- amorphous SiO₂ with 4.1×10¹⁴ OH/cm², reaction O-H* + AlEt3 → O-AlEt2* + C2H6 (AlEt3 = triethylaluminium) at a full inhibitor layer of (dimethylamino)trimethylsilane (bound by SiMe3(NMe2) + H* → SiC3H9* + C2H7N; 2.8 per nm²), 1.45 nm² supercell, gas pressure 10 Pa: transition-state theory on r2SCAN+rVV10 (remark: not checked against measurements; one patch of a glass that a learned potential made; the slab has a lower form; with estimated vibrations) log10 of the net rate per site in s⁻¹, ignoring competing reactions (150 °C) -14.8, log10 of the net rate per site in s⁻¹, ignoring competing reactions (250 °C) -12.7, log10 of the net rate per site in s⁻¹, ignoring competing reactions (350 °C) -11.2